| formula | case | method | remark | core-level Ir 4f7/2 binding energy (from the Fermi level, calibrated to one measured line) [eV] | core-level Ir 4f7/2 binding-energy shift (relative to the substrate's own line) [eV] |
|---|---|---|---|---|---|
| (2×2)-O_fcc/Ir(111) at θ_O = 0.25 | surface Ir atom (bonded to 9 Ir, and to O and C of the adsorbate; 1.3 Å below the adsorbate-free surface's top heavy atom) beside reacted Cr(CO)6 (split into C4CrO4 (on Ir), CO2 (with O from the slab, with no bond to the surface) and CO (on Ir)), coverage 0.98 per nm² | PBEsol ΔSCF on r²SCAN+rVV10 geometries | its lab check passed, but had no case like this; other products may be lower | 60.50 | -0.30 |